According to r²SCAN, amorphous Zn51In49 oxide (remark: a learned potential made the glass) has a static dielectric constant of 14.4.

At the r²SCAN level, 68GeO₂–32ZnO glass (mol%) (remark: a learned potential made the glass) shows a static dielectric constant of 8.69.

At the r2SCAN+rVV10 level, amorphous As32Ge24Te44 (remark: a learned potential made the glass) shows a density of 5.246 g/cm³, a Young's modulus of 24.4 GPa, a mean coordination of 2.81, a mean bond length of 2.598 Å and a formation energy of 0.0772 eV/atom.

At the r²SCAN level, amorphous Zr77Ni23 (remark: a learned potential made the glass) shows a density of 6.894 g/cm³, a mean coordination of 12.4, a mean bond length of 3.068 Å and a formation energy of -0.0955 eV/atom.

According to r2SCAN with HSE06's shift, 43.9Al₂O₃–46ZrO₂–10.1SiO₂ glass (mol%) (remark: a learned potential made the glass) has a calculated Tauc gap of 5.58 eV and a refractive index at 633 nm of 1.833.

At the a learned potential level, Si₀.₆₄Al₀.₃Ti₀.₀₆O₁.₆₆₂N₀.₁₂₅ glass shows a density of 2.450 g/cm³, a number density of 71.80 atoms/nm³ and a mean coordination of the cations of 4.097.

According to r2SCAN+rVV10, 40ZnO–34.4SnO₂–11.1In₂O₃–14.4WO₃ glass (mol%) (remark: a learned potential made the glass) has a density of 6.532 g/cm³, a Young's modulus of 104 GPa, a mean coordination of the cations of 5.30, a mean bond length of 2.039 Å and a formation energy of -1.81 eV/atom.

At the r2SCAN with HSE06's shift level, Ge₁₀Se₆₆Te₂₄ glass (remark: a learned potential made the glass) shows a refractive index at 1550 nm of 3.116.

According to r²SCAN, amorphous Ta63Ga37 oxide (remark: a learned potential made the glass) has a static dielectric constant of 14.3.

According to r²SCAN, 57.3Ta₂O₅–38.7SiO₂–4Ga₂O₃ glass (mol%) (remark: a learned potential made the glass) has a static dielectric constant of 12.5.

At the r²SCAN level, amorphous Sn52Zn25Zr13W10 oxide (remark: a learned potential made the glass) shows a static dielectric constant of 15.9.

According to HSE06, Si₁₈Se₈₂ glass (remark: a learned potential made the glass) has a calculated gap without tail states of 2.54 eV.